First-principles data

At the PBEsol+SOC level, FeCo₄Al₅(1 1 0) (P4/mmm) (4.0 Å slab) shows a density of states within about 0.2 eV of the Fermi energy of 1.246 states/eV per atom, a largest atomic spin magnetic moment of 2.150 Bohr magnetons and a highest atom-resolved orbital moment m_L in absolute value of 0.056 Bohr magnetons. At the DFT (PBEsol) level, Ti₂GaN (R3m) shows a density of states within about 0.2 eV of the Fermi energy of 0.459 states/eV per atom and a ⟨v_F⟩ of 3.366 10⁵ m/s. At the PBEsol+D3(BJ) level, the (11-20) surface of SrSn2Ge2 (P-3m1) (9.6 Å film) shows a density of states within about 0.2 eV of the Fermi energy of 0.541 states/eV per atom. At the DFT (PBEsol) level, Co₂PtNiCu₄(112̄0) (P3m1) (6.4 Å slab) shows a density of states within about 0.2 eV of the Fermi energy of 1.029 states/eV per atom, a spin polarization near the Fermi level of -53.04 % and a largest atomic spin magnetic moment of 1.831 Bohr magnetons. At the HSE12s level, MgHf₂S₄(0 0 1) (C2/m) (16.4 Å slab) shows a density of states within about 0.2 eV of the Fermi energy of 0.188 states/eV per atom. According to r²SCAN+D3(BJ), Ag₂CuSnSe₄(1 0 0) (I4̄) (8.8 Å slab) has a density of states within about 0.2 eV of the Fermi energy of 0.499 states/eV per atom. According to hybrid DFT (HSE06), RhPd₅(1 1 0) (P4/mmm) (3.9 Å slab) (remark: doubtful) has a density of states within about 0.2 eV of the Fermi energy of 0.904 states/eV per atom. At the DFT (r2SCAN) level, Au₃In₂Bi₂(0 0 1) (C2/m) (17.2 Å slab) shows a density of states within about 0.2 eV of the Fermi energy of 0.344 states/eV per atom. According to DFT (PBEsol), NiCu₂Al(112̄0) (R3m) (3.9 Å slab) has a density of states within about 0.2 eV of the Fermi energy of 0.846 states/eV per atom. At the r²SCAN+SOC level, L21 YCu₂In(1 1 0) (6.9 Å slab) shows a density of states within about 0.2 eV of the Fermi energy of 0.549 states/eV per atom. At the DFT (PBEsol) level, WGe₂ (I4/mmm) shows a density of states within about 0.2 eV of the Fermi energy of 0.283 states/eV per atom and a ⟨v_F⟩ of 4.630 10⁵ m/s. At the hybrid DFT (HSE06) level, Nb₄RhPt₃(1 1 0) (P4/mmm) (7.9 Å slab) shows a density of states within about 0.2 eV of the Fermi energy of 0.820 states/eV per atom.